AgAsF4 [Cmmm] was studied in DFT (PBEsol), where its length of lattice vector a equals 7.444 Å, its lattice parameter b equals 7.690 Å, its c equals 3.294 Å, its crystallographic density D_x equals 4.558 g/cm^3 and its mean nearest-neighbour distance equals 2.097 Å.